Computed values

- amorphous InGaZnO$_{4}$, O atom (bonded to 1 In, 1 Ga and 2 Zn; 2.68 Å from the defect) at an O vacancy holding one H (charge -1; as H on metal; the missing O was bonded to 1 In and 2 Zn; nearest metals Zn at 1.9 Å, In at 2.2 Å, Zn at 2.4 Å, Ga at 3.0 Å and Zn at 3.5 Å): r2SCAN (remark: not checked against measurements; a learned potential made the glass; metals trap two of the electrons, and in HSE06 such forms are almost never as stable as charge +1; without the cell's charged background, about 0.2 eV higher per unit of positive charge; with the core hole its sign may differ) ΔE$_{B}$(O 1s, initial state) with respect to the pristine-film O average 0.33 eV, O 1s binding energy shift without final-state effects, relative to the same atom in the absence of the defect 0.11 eV